Computed values

We ran GGA-PBE on N$_{6}$Nb$_{2}$Ti$_{3}$Zr [P3m1, #156] (at 8 gigapascals) and found that its calculated band gap is 0.00 eV. When AgCoF$_{6}$K$_{2}$ [Fm-3m, #225] ((001) in-plane biaxial strain of +0.5%) is calculated with GGA-PBE, the calculated band gap is 0.00 eV. When BaO$_{6}$PbSn$_{2}$ [P4/mmm, #123] is calculated with HSE06@PBE, the calculated band gap is 2.82 eV. When CuRbTe [P4/nmm, #129] ((001) in-plane biaxial strain of +0.5%) is calculated with HSE, the calculated band gap is 1.19 eV. When O$_{8}$Ti$_{3}$Zr [P2, #3] (at 10 gigapascals) is calculated with GGA-PBEsol, the calculated band gap is 2.85 eV. We ran WC on CNNbTa [P3m1, #156] (at 2.5 gigapascals) and found that its calculated band gap is 0.00 eV. When BaNbO$_{6}$ScSr [P4/nmm, #129] (-3.6% uniaxial deformation along [110]) is calculated with HSE, the calculated band gap is 1.90 eV. We ran r²SCAN on Ba$_{2}$Fe$_{4}$S$_{3}$Se$_{3}$ [Amm2, #38] (remark: doubtful) and found that its calculated band gap is 0.00 eV. We ran GGA-PBEsol on Al$_{2}$O$_{6}$PbZr [P4/mmm, #123] and found that its calculated band gap is 1.84 eV. When AlAs [Fm-3m, #225] (fixed AlP cell) is calculated with revPBE+D3(BJ), the calculated band gap is 0.00 eV. As measured, unstrained AlAs (cubic, F-43m) has a band gap of 2.16 eV (indirect). When InN$_{3}$ScY [P3m1, #156] is calculated with PBE0, the calculated band gap is 2.97 eV. We ran GGA-PBEsol on HfO$_{4}$Zr [P-4m2, #115] and found that its calculated band gap is 4.22 eV. When Ga$_{2}$In$_{2}$P$_{3}$Sb [Amm2, #38] ((010) in-plane biaxial strain of +1%) is calculated with GGA-PBE, the calculated band gap is 0.00 eV. We ran rSCAN on HgSeTeZn [R3m, #160] and found that its calculated band gap is 0.00 eV. When AuO$_{6}$ScSn$_{2}$ [Pmm2, #25] (at 10 gigapascals) is calculated with GGA-PBEsol (remark: doubtful: the gap is so narrow that the bands may be crossed or inverted), the calculated band gap is 0.09 eV. We ran HSEsol on AsO$_{6}$Pb$_{2}$V [Amm2, #38] (fixed Pb$_{2}$SbVO$_{6}$ cell) and found that its calculated band gap is 0.00 eV. When SiC [P63/mmc] is calculated with GFN1-xTB (tight binding), the calculated band gap is 1.56 eV. As measured, SiC (6H, P63mc) has a band gap of 3.03 eV (0 K, indirect). We ran SCAN on PtRu$_{5}$ [Pmmn, #59] ((001) in-plane biaxial strain of +1.5%) and found that its calculated band gap is 0.00 eV. When Ag$_{3}$CuNi$_{2}$Sn$_{2}$ [Pm, #6] (sheared by +2.25% between the [100] and [010] axes) is calculated with GGA-PBEsol, the calculated band gap is 0.00 eV. We ran HSE03 on a sheet of HfZrSb2ICl and found that its calculated band gap is 0.00 eV. When Cr$_{3}$GaInMn [P4mm, #99] is calculated with r²SCAN, the calculated band gap is 0.00 eV. When F$_{4}$InK [I-4m2, #119] is calculated with GW (G₀W₀@PBE), the calculated band gap is 7.56 eV. We ran GGA-PBEsol on As$_{2}$AuBaIn [P3m1, #156] (-3% uniaxial deformation along [0001]) and found that its calculated band gap is 0.00 eV. We ran HSE06@PBE on BAlP2 [P-4m2] and found that its calculated band gap is 1.34 eV. We ran GGA-PBEsol on CrN$_{3}$TaW [P-6, #174] and found that its calculated band gap is 0.00 eV. When WMoSTe3 [P3m1] is calculated with DFT-LDA, the calculated band gap is 0.37 eV. We ran GFN1-xTB (tight binding) on SnSi4C3Ge2 [R3m] (at 4 GPa) and found that its calculated band gap is 0.00 eV. When Re2S3Te [Imm2] (on the lattice of W2S3Te) is calculated with r2SCAN+rVV10, the calculated band gap is 0.00 eV. When Ruddlesden–Popper Ag$_{2}$La$_{2}$O$_{10}$Ti$_{3}$ (at 5 gigapascals) is calculated with DFT-LDA, the calculated band gap is 1.15 eV. We ran AM05+SOC on B1 LuS ((110) in-plane biaxial strain of -2%) and found that its calculated band gap is 0.00 eV. We ran GGA-PBE on Hf$_{4}$SSe$_{7}$ [Cm, #8] ((100) in-plane biaxial strain of +2.4%) and found that its calculated band gap is 0.39 eV. We ran B3LYP on CdZnO2 [P3m1] and found that its calculated band gap is 1.53 eV.